Computed values

Calculations on the Co-decorated (11-21)[1-100] symmetric tilt grain boundary in hcp Ru (Ru-site substitution, solute areal density 4.77 nm⁻²) with PBEsol + Landauer transport (remark: the same calculation in r2SCAN missed its lab check on pure metals' clean boundaries; what a magnetic solute adds depends strongly on the functional; the functionals differ on the solute's moment; may not be converged) yield a spin-up resistance-area product of 0.873 fΩ m² and a specific resistance of the spin-down channel of 0.846 fΩ m².